Simulation summary

NpCe3Na4S8 (space group R-3m) was studied in DFT (r2SCAN), where its magnitude of the Ce spin magnetic moment with spin-orbit coupling equals 1.00 Bohr magnetons, its magnitude of the Np spin magnetic moment with spin-orbit coupling equals 3.48 Bohr magnetons and its total spin moment (SOC included) equals 6.84 μB per formula unit.

TiHf4N4 (space group I4/m) was studied in DFT (r2SCAN), where its main component V_zz of the EFG tensor at Hf equals -6.15 ×10²¹ V/m², its asymmetry parameter of the electric field gradient at Hf equals 0.64, its magnitude of C_Q(Hf) equals 501 MHz, its highest ν_NQR(Hf) equals 103 MHz, its main component V_zz of the EFG tensor at Ti equals 0.47 ×10²¹ V/m² and its asymmetry parameter of the electric field gradient at Ti equals 0.00.